Computed values

- tetragonal Mg2 Pt9 Ta1 in P4/mmm, #123: r2SCAN product of resistivity and electron mean free path along the least favourable axis 15.5 ×10⁻¹⁶ Ω m²
- trigonal In2 La3 Zn1 in P-3m1, #164: r2SCAN product of resistivity and electron mean free path along the least favourable axis 28.6 ×10⁻¹⁶ Ω m²
- tetragonal Ni1 Sb4 Sn1 Ti10 in I422, #97: r2SCAN product of resistivity and electron mean free path along the least favourable axis 45.3 ×10⁻¹⁶ Ω m²
- χ-Fe5C2: r2SCAN product of resistivity and electron mean free path along the least favourable axis 19.4 ×10⁻¹⁶ Ω m², spin polarization of the current 36 %
- orthorhombic Ge1 Mo1 Pt2 Si2 in Pmc2_1, #26: r2SCAN product of resistivity and electron mean free path along the least favourable axis 54.2 ×10⁻¹⁶ Ω m²
- monoclinic Ba3 Cu1 Pd3 in C2/m, #12: r2SCAN product of resistivity and electron mean free path along the least favourable axis 49.5 ×10⁻¹⁶ Ω m²
- orthorhombic Au5 Pd1 Zn6 in Cmmm, #65: r2SCAN product of resistivity and electron mean free path along the least favourable axis 9.68 ×10⁻¹⁶ Ω m²
- orthorhombic Ag1 Ir1 Mg3 in Cmcm, #63: r2SCAN product of resistivity and electron mean free path along the least favourable axis 21.1 ×10⁻¹⁶ Ω m²